DFT results

When the (010) surface of InAl3P2As2 (Cm) (6.0 Å film) is calculated with r²SCAN, the EA is 4.84 eV.
We ran SG4 on the ZnMoN2 (11-20) surface (P6_3/mmc, #194) (5.8 Å thick film) and found that its valence band maximum below the vacuum level is 3.85 eV.